Simulation summary

- Ru(10-10) with a terrace Cl coverage of 1.1 nm⁻², etch step *RuOCl + *Cl → RuOCl2(g) (the Ru is an adatom, and takes Cl from the terrace), surface area of 0.92 nm² per cell: rev-vdW-DF2//r²SCAN+rVV10 (remark: not checked against measurements; its electronic state is in doubt; r2SCAN+rVV10's magnetism here may be an artefact) reaction energy (to the adsorbed products, before desorption) 0.37 eV
- an extra N atom in amorphous Mo2C, in one cell, at the highest saddle of the easiest endless path, with nearby atoms Mo 1.87, Mo 1.98, Mo 2.05 Å away: r2SCAN (remark: a learned potential made the glass) imaginary vibrational frequency of N in the fixed host (lowest of three modes) 84 cm⁻¹, vibrational frequency of N in the fixed host (middle of three modes) 549 cm⁻¹, vibrational frequency of N in the fixed host (highest of three modes) 760 cm⁻¹
- the reaction Mo(NH2)Cp2* + H* → Mo(NH2)(Cp)* + CpH* on Mo/N-terminated β-Mo2N(001): RPBE//rev-vdW-DF2 (remark: this method puts whole depositions too far uphill; an adsorbate's ring lies on the surface, and has nearly left its metal) reaction energy (each species adsorbed separately) -0.96 eV
- 2H-WSe2 (P63/mmc), P_Se defect, μ_tot(q = 0) = 1 μB, μ_tot(q = -1) = 0 μB: HISS (remark: from an extrapolated curve; such barriers missed their lab check, and real ones can be far lower) classical capture barrier from the configuration-coordinate curves (hole capture at charge -1) 0.07 eV, Marcus capture barrier (hole capture at charge -1) 0.03 eV
- hydroxyl-covered wurtzite-type ZnO(0001) bearing 5.6 bridge-bonded OH groups per square nanometer, surface Zn atom (bonded to 3 O, and to O of the adsorbate; 1.2 Å below the adsorbate-free surface's top heavy atom) beside the adsorbed product of the step O-InMe(dmp)* + H2O → O-In(OH)(dmp)* + CH4 (earlier: InMe2(dmp) binds at O-H and loses Me as CH4; dmp = 3-dimethylaminopropyl), surface concentration Γ = 0.92 nm⁻²: r²SCAN ΔSCF on r²SCAN+rVV10 geometries (remark: its lab check passed, but had no case like this; the slab has an unscreened polarization field; the slab's own field lowers the top's lines by roughly 0.2 eV against the substrate's; its calibration, in a metal, may not carry over; the product may have lower forms) core-level Zn 2p3/2 binding energy (from the vacuum level of the adsorbate-free surface, calibrated to one measured line) 1024.13 eV
- diamond cubic Si, Au_Si-Mn_i pair, charge -1, spin 5/2, about C3v symmetry, nucleus: Si with 4 Si at 2.32 to 2.36 Å, 4.82 Å from the atom with the most spin, mean of 3 alike: r²SCAN on HSE06 geometries (remark: sensitive to the k-mesh) net spin on the atom (in its Voronoi cell) 0.044 electrons
- zinc-blende CdTe (F-43m), vacancy of Te next to interstitial H, charge -1, C2v symmetry, local vibrational mode: the highest of 3, an asymmetric Cd-H-Cd stretch: RPBE at r²SCAN's lattice (remark: the cell may be too small; rough, as the stretch pulls hard on its neighbours) harmonic wavenumber (64-site cell, one k-point) 1252 cm-1
- non-crystalline In–Ga–Zn oxide with [In]:[Ga]:[Zn] = 1:3:2, In atom (bonded to 5 O at 2.03 to 2.47 Å), pristine, quenched model 6: HSE06 on r²SCAN geometries (remark: such values missed their lab check, which had only other elements; a learned potential made the glass) quadrupole coupling C_Q of ¹¹⁵In -401 MHz
- zinc-blende GaP (F-43m), Zn on Ga's site next to interstitial H, charge -1, spin 1/2, about Cs symmetry, nucleus: Ga with 4 P at 2.34 to 2.37 Å and 1 H at 2.54 Å, 3.85 Å from the atom with the most spin, mean of 2 alike: PBEsol on HSE06 geometries (remark: this charge is never the stable one; the isotropic part lacks core polarization) isotropic ⁶⁹Ga hyperfine coupling a 186 MHz, axial ⁶⁹Ga hyperfine coupling b (A∥ = a + 2b) 3.05 MHz
- amorphous InZnO_x (In/Zn = 1/5), Zn atom (bonded to 4 O; 2.87 Å from the defect) at interstitial H (charge -1; as H on metal; nearest metals Zn at 1.6 Å, Zn at 1.7 Å, Zn at 2.9 Å, Zn at 3.2 Å and Zn at 3.2 Å): r2SCAN (remark: such values missed their lab check; a learned potential made the glass; usually not the lowest form at this charge; includes a lasting rearrangement of the glass) quadrupole coupling C_Q of ⁶⁷Zn 8.4 MHz, field-gradient asymmetry η 0.57
- amorphous SiO2 with 4.1 OH per nm², band of the O-H stretch of hydrogen-bonded OH bonded to Si (the lower in wavenumber of 2 such; one mode per cell) at the reacting site after the step O-H* + O-Hf(OH)3* → (O)2Hf(OH)2* + H2O (earlier: HfCl4 binds at O-H and loses Cl as HCl, then H2O replaces the grafted group's Cl with OH, releasing HCl (three times)), 1.5 nm² cell: rev-vdW-DF2 (remark: not checked against measurements; one small patch, and a learned potential made the glass; the product may have lower forms) infrared intensity (per cell, field normal to the surface) 300 km/mol
- gaseous Ta(CH2SiMe3)Cl4, name: tetrachloro(trimethylsilylmethyl)tantalum: ωB97X-D3(BJ) largest Cl-Ta-Cl angle 177 degrees
- clean InN(10-10), reaction Ga(CH3)3(g) → Ga(CH3)2* + CH3* (dissociative adsorption; Ga(CH3)2 goes to the N atom and CH3 to the In atom) at two top atoms that face each other across a trough (bare In and bare N), 1.61 nm² cell: r²SCAN+rVV10 Bader charge of the reacting In atom at the transition state 1.52 e, Bader charge of the reacting N atom at the transition state -1.53 e, Bader charge of the reacting Ga atom at the transition state 1.38 e, Bader charge of the reacting C atom at the transition state -0.47 e
- amorphous GaZnO_x (Ga/Zn = 2/1), O atom (bonded to 2 Ga and 1 Zn; 3.03 Å from the defect) at interstitial H (charge -1; as H on metal; nearest metals Ga at 1.6 Å, Zn at 1.8 Å, Zn at 3.0 Å, Ga at 3.4 Å and Ga at 3.4 Å): r2SCAN (remark: not checked against measurements; a learned potential made the glass; usually not the lowest form at this charge; without the cell's charged background, about 0.2 eV higher per unit of positive charge; with the core hole its sign may differ) initial-state O 1s binding-energy shift (relative to its element's mean in the defect-free film) -0.74 eV, initial-state O 1s binding-energy shift (relative to the same atom without the defect) -0.23 eV
- an adatom of Co on free-standing monolayer 1T-HfS2: r²SCAN+rVV10 (remark: depends on the cell's size; not checked against measurements) formation energy when neutral (from hcp Co) 1.33 eV
- fragmentation of adsorbed Al(C2H5)F into AlF and C2H5 adspecies on Al-terminated NiAl(100): rev-vdW-DF2 (remark: this method puts whole depositions too far uphill) reaction energy (each species adsorbed separately) -0.39 eV
- non-crystalline In–Ga–Zn oxide with [In]:[Ga]:[Zn] = 4:2:3, O atom (bonded to 2 In and 1 Ga; 3.23 Å from the defect) at an O vacancy holding one H (charge -1; as H on metal; the missing O was bonded to 3 In and 1 Zn; nearest metals In at 2.0 Å, In at 2.0 Å, Zn at 2.3 Å, In at 2.7 Å and Zn at 3.2 Å): HSE06 on r²SCAN geometries (remark: such values missed their lab check; a learned potential made the glass; it may ionize in a larger cell; metals trap two of the electrons, and in HSE06 such forms are almost never as stable as charge +1) quadrupole coupling C_Q of ¹⁷O 4.59 MHz
- Sc_Ni in NiSi(111) (Ni/Si-terminated, site depth 0.3 Å), off-site relaxation of Sc, indices for a cell with b < a < c: BEEF-vdW on rescaled rev-vdW-DF2 geometries (remark: the same calculation in rev-vdW-DF2 missed its lab check on pure metals; a host atom moved far off its site) substitution energy (Sc taken from solid Sc, Ni returned to ferromagnetic solid Ni) -0.31 eV
- hafnon (HfSiO4), Al_Si-P_Si pair, charge +1, spin 1/2, about Cs symmetry, nucleus: Si with 4 O at 1.63 Å, 3.31 Å from the atom with the most spin: DD-PBE0 on HSE06 geometries (remark: the isotropic part lacks core polarization) isotropic ²⁹Si hyperfine coupling a 1.43 MHz, axial ²⁹Si hyperfine coupling b (A∥ = a + 2b) -0.33 MHz
- 3C-SiC (F-43m), Si_i defect, 3C polytype, charge +2, spin 1, about C3v symmetry, nucleus: C with 4 Si at 1.87 to 1.91 Å, 4.74 Å from the atom with the most spin, mean of 6 alike: PBEsol on HSE06 geometries (remark: the ground state is unsure; the cell is far too small for this state) isotropic ¹³C hyperfine coupling a 9.09 MHz, axial ¹³C hyperfine coupling b (A∥ = a + 2b) 0.03 MHz, net spin on the atom (in its Voronoi cell) 0.006 electrons
- isolated Mn adatom at the A-type step (square microfacet) of Pt(111): transition-state theory on r²SCAN+rVV10 with PBEsol's prefactor (remark: this method missed its lab check on barriers; the slab's magnetism may be an artefact) rate per path of hopping along the step's foot (25 °C) 2900 s⁻¹, rate per path of hopping along the step's foot (100 °C) 210000 s⁻¹, rate per path of hopping along the step's foot (250 °C) 2.8e+07 s⁻¹, rate per path of hopping along the step's foot (400 °C) 4.2e+08 s⁻¹
- wurtzite GaN (P63mc), Sc_Ga-N_i pair, charge +1, spin 1, about Cs symmetry, nucleus: N with 1 N at 1.26 Å, 2 Ga at 1.98 Å and 1 Sc at 2.59 Å, part of the defect, 1.26 Å from the atom with the most spin: HSE06 principal ¹⁴N hyperfine value (smallest in size) -9.11 MHz, principal ¹⁴N hyperfine value (middle in size) 11.0 MHz, principal ¹⁴N hyperfine value (largest in size) 31.7 MHz, core-polarization part of the isotropic ¹⁴N hyperfine coupling -19.7 MHz
- non-crystalline In–Ga–Zn oxide with [In]:[Ga]:[Zn] = 1:1:2, Zn atom (bonded to 4 O; 3.83 Å from the defect) at interstitial H (charge -1; as H on metal; nearest metals Zn at 1.6 Å, In at 1.9 Å, Ga at 2.5 Å, Ga at 3.0 Å and Ga at 3.4 Å): HSE06 on r²SCAN geometries (remark: such values missed their lab check; a learned potential made the glass; usually not the lowest form at this charge; includes a lasting rearrangement of the glass) quadrupole coupling C_Q of ⁶⁷Zn -9.5 MHz
- antiferrodistortive TiSrO3, Pt_Ti defect, charge +1, spin 1/2, about C1 symmetry, nucleus: Sr with 12 O at 2.64 to 2.86 Å, 3.38 Å from the atom with the most spin: r²SCAN on HSE06 geometries (remark: some of the distortion may be the host's own) quadrupole coupling eQVzz/h of ⁸⁷Sr 8.32 MHz, net spin on the atom (in its Voronoi cell) 0.001 electrons
- baddeleyite-type HfO2, C_O-La_Hf pair, O site with 3 Hf ligands, mean bond length 2.08 Å, net spin moment 1 μB when the charge is +2 and 2 μB when it is +1, metastable geometry at charge +2: HSE06 (remark: it has rearranged away from the named sites; one charge is never the lowest (negative U); such values missed their lab check) relaxation energy (charge +2, from the geometry of charge +1) 1.35 eV, Huang Rhys factor (charge +2, from the geometry of charge +1) 38, effective phonon energy (charge +2, along the +2/+1 configuration coordinate) 31 meV, relaxation energy (charge +1, from the geometry of charge +2) 1.51 eV, Huang Rhys factor (charge +1, from the geometry of charge +2) 42, effective phonon energy (charge +1, along the +2/+1 configuration coordinate) 32 meV
- GaN in the NaCl (B1) structure containing 8.33% lithium and 8.33% phosphorus on the metal sites, no applied stress, one SQS realization with cell contents Ga40Li4P4N48: HSE06 on r²SCAN+rVV10 geometries (remark: this method missed its lab check) computed band gap (counting any defect levels) 2.8 eV
- cubic BN (F-43m) with Be on 6.25% of the B sites (5.3×10²¹ cm⁻³), periodic array of neutral dopants, at the undoped r2SCAN lattice, no spin-orbit coupling: TASK on r²SCAN geometries (remark: not checked against measurements) computed band gap of the undoped host 5.445 eV
- gas-phase H2S activation by MoCl4 through oxidative addition to yield MoH(SH)Cl4: ωB97M-V//ωB97X-D3(BJ) (remark: this method missed its lab check on transition metals' reaction enthalpies; a species has a lower, rearranged form; the bond is only partly broken in the product) reaction enthalpy at 298 K 135.4 kJ/mol, Gibbs energy of reaction at 100 °C and 1 bar 191.8 kJ/mol, Gibbs energy of reaction at 200 °C and 1 bar 206.4 kJ/mol, Gibbs energy of reaction at 300 °C and 1 bar 220.8 kJ/mol, Gibbs energy of reaction at 400 °C and 1 bar 234.9 kJ/mol
- Ge(100)-(2×1), with one H on each dimer atom, after adsorbing 1.6 O per nm², reaction 1/2 O2(g) → O(surface), 1.28 nm² cell: RPBE//r²SCAN+rVV10 (remark: r2SCAN+rVV10 missed its lab check on metals; a rebuilt layer, which a real surface needn't reach) mean reaction energy (from zero up to this coverage) -2.24 eV, mean reaction energy (from 0.8 per nm² up to this coverage) -2.26 eV
- 4H-SiC(1-100) with an overlayer of SiO2, C atom (bonded to 3 Si at 1.79 to 1.81 Å; 2.8 Å from the defect's centre; 0.8 Å into the 4H-SiC from the interface) at C on Si's site (charge -1; spin moment 1 μB; 2.3 Å into the 4H-SiC from the interface) in a stack: PBEsol ΔSCF on HSE06 geometries (remark: atoms' shifts narrowly missed their lab check; one small model of the interface; the mean of any spin-split line) core-level C 1s binding-energy shift (relative to the mean line inside the 4H-SiC without the defect) -2.00 eV
- reaction WH2Cp2(g) + 5 N2H4(g) → W(s) + 10 HCN(g) + 11 H2(g): optB88-vdW//rev-vdW-DF2 (remark: this method missed its lab check, putting depositions too far uphill) electronic reaction energy 9.41 eV, reaction free energy with each gas at 1 bar (200 °C) -3.66 eV, reaction free energy with each gas at 1 bar (300 °C) -5.78 eV, reaction free energy with each gas at 1 bar (400 °C) -7.93 eV
- ZrHfO4 (Pc), La_Zr-H_i pair, polar orthorhombic phase, Hf and Zr in alternate (001) planes, charge -1, spin 1/2, about C1 symmetry, nucleus: Zr with 7 O at 2.08 to 2.21 Å, 3.29 Å from the atom with the most spin: PBEsol on HSE06 geometries (remark: not checked against measurements; this charge is never the stable one; the sign means little, as η is near 1) quadrupole coupling eQVzz/h of ⁹¹Zr -11.6 MHz